Simulation summary

We ran optB88-vdW//rev-vdW-DF2 on Si2H6(ads) → SiH3SiH2(ads) + H(ads) on Me-amd-precovered (1.9 nm⁻²) Ni/Si-terminated NiSi(111) (1.54 nm² cell, Me-amd: N,N'-dimethylacetamidinate) (remark: the same calculation in rev-vdW-DF2 missed its lab check on clean surfaces' barriers; the layer rearranges into a higher form than its reference, and a lower one may exist; the search may have missed a lower arrangement of the layer; getting through the layer probably has a higher barrier) and found that its reverse activation barrier from the separately adsorbed products is 1.51 eV and its energy of the transition state relative to the gas-phase reactant is -0.16 eV. We ran rev-vdW-DF2 on the reaction CO2* → CO* + O* on Al-terminated RuAl(100) precovered with 11.2 CO per nm² (1.07 nm² surface supercell) (remark: this method missed its lab check on clean surfaces' barriers; the layer rearranges into a higher form than its reference, and a lower one may exist) and found that its reverse activation barrier from the separately adsorbed products is 0.12 eV and its energy of the transition state relative to the gas-phase reactant is 0.85 eV.